Simulation summary

Task: estimate the RPBE on rescaled r²SCAN geometries result for decohesion between adjacent (10-11) planes in hexagonal tantalum mononitride (#187) (WC-type, cleaved between atomic layers 1.59 Å apart to give Ta- and N-terminated surfaces) (remark: not checked against measurements).
Answer: ideal work of separation to form two surfaces relaxed with (1×1) periodicity 5.44 J m⁻², unrelaxed cleavage energy (total for both faces) 5.81 J m⁻² and ideal cleavage strength (rigid separation, estimated at the opening where the r2SCAN stress peaks) 53.9 GPa

Q: What does r²SCAN+rVV10 on r²SCAN geometries give for decohesion between adjacent (111) planes in cubic IrAl (#221) (fracture surfaces ending in Al and Ir layers respectively, originally 0.86 Å apart) (remark: not checked against measurements; r2SCAN probably overstates the clean faces' magnetism)?
A: The ideal work of separation to form two surfaces relaxed with (1×1) periodicity is 5.67 J m⁻², the unrelaxed cleavage energy (total for both faces) is 6.26 J m⁻² and the ideal cleavage strength (rigid separation, estimated at the opening where the r2SCAN stress peaks) is 36.2 GPa.

Q: What does r²SCAN+rVV10 on r²SCAN geometries give for decohesion between adjacent (001) planes in orthorhombic nickel monogermanide (#62) (MnP type, b < a < c, cleaved between planes spaced 1.00 Å apart, Ge-terminated on both sides, reconstructed 5.31 × 6.91 Å surface cell) (remark: not checked against measurements)?
A: The relaxed work of separation W<sub>sep</sub> for the lowest-energy structure found with r2SCAN (both surfaces combined) is 3.53 J m⁻².

Q: What does RPBE on rescaled r²SCAN geometries give for cleavage fracture on a (0001) plane decorated with Sn_Ru substitutional defects in hexagonal ruthenium metal (#194) (Γ_Sn = 3.95 nm⁻² (1 per 4 primitive 2D cells), cell charge q = 0, cleaved between atomic planes spaced by 2.13 Å) (remark: not checked against measurements)?
A: The relaxed cleavage energy (sum over both faces) is 3.54 J m⁻².